Simulation summary

formula	symmetry	system	functional	remark	result
lead diselenide	Pa-3	(111)-plane biaxial strain: +2.4%	r2SCAN meta-GGA	-	E_strain 3.522 meV atom⁻¹; average of the two in-plane principal stresses (tension taken as positive) 0.758 GPa
ordered SnS0.25Te0.75	R-3m	uniaxially strained by +2% along [11-20]	N12	-	E_strain 1.682 meV atom⁻¹; uniaxial tensile stress (negative in compression) 0.938 GPa
Bi2Ti4O11	C2/m	-2% biaxial strain in the (001) plane	PET-OMat-S (machine-learned potential)	-	E_strain 7.934 meV atom⁻¹; average of the two in-plane principal stresses (tension taken as positive) -5.103 GPa
cadmium silicon diphosphide	I-42d	uniaxially strained by +3.6% along [110]	r2SCAN meta-GGA	-	E_strain 8.384 meV atom⁻¹; uniaxial tensile stress (negative in compression) 3.417 GPa
AlGaNP	P1	uniaxially strained by +2.25% along [100]	DFT-LDA	-	E_strain 3.103 meV atom⁻¹; uniaxial tensile stress (negative in compression) 3.297 GPa
Cd6SeS3Te2	C2	[100]–[010] shear strain: +3.6%	Stillinger-Weber (force field)	-	E_strain 3.933 meV atom⁻¹; τ_shear 1.245 GPa
CaWO4	I41/a	+1.12% shear strain between [110] and [001]	PET-MAD-S 1.6 (machine-learned potential)	-	E_strain 0.165 meV atom⁻¹; τ_shear 0.373 GPa
ScInAl2N4	R3m	+1.5% biaxial strain in the (0001) plane, other dimensions held	PET-OMat-S (machine-learned potential)	-	E_strain 7.286 meV atom⁻¹; average of the two in-plane principal stresses (tension taken as positive) 7.321 GPa
rhombohedral perovskite potassium metaniobate	-	uniaxially strained by +1.5% along [11-20]	BLYP	-	E_strain 0.115 meV atom⁻¹; uniaxial tensile stress (negative in compression) 0.653 GPa
ordered Sr0.5Ca0.5I2	P2/m	(100)-plane biaxial strain: -2%	r2SCAN+D3(BJ)	-	E_strain 3.495 meV atom⁻¹; average of the two in-plane principal stresses (tension taken as positive) -0.667 GPa
CdHgSeTe	R3m	+1% biaxial strain in the (0001) plane	SevenNet-l3i5+D3(BJ) (machine-learned potential)	-	E_strain 1.385 meV atom⁻¹; average of the two in-plane principal stresses (tension taken as positive) 0.691 GPa
A15 V3Sn	-	uniaxially strained by -1.5% along [110]	PET-MAD-S 1.6 (machine-learned potential)	-	E_strain 1.403 meV atom⁻¹; uniaxial tensile stress (negative in compression) -1.856 GPa
K2TlVSe4	I-42m	+2% uniaxial deformation along [001], cell otherwise fixed	DFT (PBEsol)	-	E_strain 2.044 meV atom⁻¹; uniaxial tensile stress (negative in compression) 1.091 GPa
In2Al2PAs3	P-4m2	(110)-plane biaxial strain: -1%	rev-vdW-DF2	-	E_strain 1.461 meV atom⁻¹; average of the two in-plane principal stresses (tension taken as positive) -0.923 GPa
CsSnGaF6	P1	uniaxially strained by -2.4% along [001]	CAM-B3LYP	-	E_strain 0.527 meV atom⁻¹; uniaxial tensile stress (negative in compression) -0.356 GPa
Mn2FeGa	F-43m	(001)-plane biaxial strain: -1%	HSE12	doubtful	E_strain 0.478 meV atom⁻¹; average of the two in-plane principal stresses (tension taken as positive) -0.234 GPa
Ag2TlBiCl6	R3	biaxially strained by +3% in the (0001) plane, cell otherwise fixed	r2SCAN meta-GGA	-	E_strain 8.974 meV atom⁻¹; average of the two in-plane principal stresses (tension taken as positive) 1.564 GPa
cubic boron nitride	-	[110]–[001] shear strain: +1.5%	PBEsol+D3	-	E_strain 1.914 meV atom⁻¹; τ_shear 6.938 GPa
SrO2	Cmcm	-3% uniaxial strain along [100], other dimensions held	GAM	-	E_strain 3.820 meV atom⁻¹; uniaxial tensile stress (negative in compression) -1.806 GPa
Ir2Ni	P-3m1	+2% uniaxial deformation along [11-20], cell otherwise fixed	MACE-MPA-0 (machine-learned potential)	-	E_strain 9.330 meV atom⁻¹; uniaxial tensile stress (negative in compression) 10.62 GPa
burnt lime	-	uniaxially strained by -0.8% along [110]	r2SCAN+D3(BJ)	-	E_strain 0.554 meV atom⁻¹; uniaxial tensile stress (negative in compression) -1.636 GPa
GeSi2	P3m1	uniaxially strained by -2.4% along [0001]	MS1	-	E_strain 8.130 meV atom⁻¹; uniaxial tensile stress (negative in compression) -5.027 GPa
Ta2Se3	P2_1/m	(100)-plane biaxial strain: +1.2%	MACE-MPA-0 (machine-learned potential)	-	E_strain 2.722 meV atom⁻¹; average of the two in-plane principal stresses (tension taken as positive) 1.750 GPa
wolframite-type NiMoO4	P2/c	+2.4% uniaxial strain along [100]	PET-OMat-S (machine-learned potential)	not the ground state	E_strain 2.851 meV atom⁻¹; uniaxial tensile stress (negative in compression) 3.524 GPa
K2PbSe2O8	R-3m	(11-20)-plane biaxial strain: -2.4%	r2SCAN meta-GGA	-	E_strain 4.818 meV atom⁻¹; average of the two in-plane principal stresses (tension taken as positive) -2.193 GPa
KIrS2	R3m	-1.5% uniaxial strain along [0001]	SCAN	-	E_strain 1.373 meV atom⁻¹; uniaxial tensile stress (negative in compression) -1.421 GPa
LaCo2B2	I4/mmm	(001)-plane biaxial strain: -3%	MACE-MPA-0 (machine-learned potential)	-	E_strain 20.62 meV atom⁻¹; average of the two in-plane principal stresses (tension taken as positive) -8.590 GPa
BaMg2SeS2	Immm	uniaxially strained by -3% along [001]	PET-OMat-S+D3(BJ) (machine-learned potential)	-	E_strain 6.154 meV atom⁻¹; uniaxial tensile stress (negative in compression) -2.826 GPa
In4GaP3As2	R3m	uniaxially strained by +1.5% along [11-20]	MACE-MPA-0 (machine-learned potential)	-	E_strain 1.265 meV atom⁻¹; uniaxial tensile stress (negative in compression) 1.008 GPa
Ca4SeTe3	Cmmm	-1.5% uniaxial strain along [010]	r2SCAN meta-GGA	-	E_strain 2.094 meV atom⁻¹; uniaxial tensile stress (negative in compression) -1.491 GPa
NbAs	I41md	+1% biaxial strain in the (110) plane	r2SCAN+rVV10	-	E_strain 4.202 meV atom⁻¹; average of the two in-plane principal stresses (tension taken as positive) 3.805 GPa
HgO	P3221	+4.5% biaxial strain in the (11-20) plane	BLYP+D3(BJ)	-	E_strain 12.87 meV atom⁻¹; average of the two in-plane principal stresses (tension taken as positive) 2.527 GPa